Simulation summary

ZrGe2O6 (P-31m) by hybrid DFT (HSE06) => volume 10 Å^3/atom
CuIn2AsTe2 (Imm2), (011) slab by r2SCAN+rVV10 => specific surface energy 0.6 J m-2
Ba3NiO4 (R3c) by HSE06, on the structure from r2SCAN => ion-clamped dielectric constant 3.92
MgHf4O9 (C2/m) by Boltzmann equation in r2SCAN => coherence fraction κC/(κP + κC) at 300 K from r2SCAN BTE calculations 11.65 %, mean ratio of phonon line width to phonon frequency at 300 K (DFT-BTE, r2SCAN) 2.65 %, orientationally averaged κ_lat at 300 K from r2SCAN 6.24 W m⁻¹ K⁻¹